Simulation summary

[r2SCAN] amorphous oxide with a metal composition of In:Ga:Zn = 2:1:1, Zn atom (neighbours O at 1.90, 1.97 and 2.02 Å; H at 1.64 Å; nearest metal Zn at 2.72 Å; 1.64 Å from the defect) at an O vacancy with one H 2.3 Å away (charge -1; as H on metal; the missing O was bonded to 1 In, 1 Ga and 1 Zn; the metals nearest to the vacant site are Ga at 1.6 Å, In at 1.8 Å, Zn at 2.6 Å, Zn at 2.9 Å and Ga at 3.4 Å) (remark: such values missed their lab check; a learned potential made the glass; metals trap two of the electrons, and in HSE06 such forms are almost never as stable as charge +1; the sign means little, as η is near 1): ⁶⁷Zn quadrupole coupling constant (C_Q) = -19.2 MHz, EFG asymmetry parameter η = 0.87
[HSE06 ΔSCF on r2SCAN geometries] amorphous In-Ga-Zn oxide (In:Ga:Zn = 5:1:3), nearest metal to an H on metal at an O vacancy holding one H (charge +1) (remark: not checked against measurements; a learned potential made the glass; some sites aren't minima in HSE06; some sites include a lasting rearrangement of the glass): 1σ scatter in ΔEB(In 3d) over 7 sites where the atom is In = 0.30 eV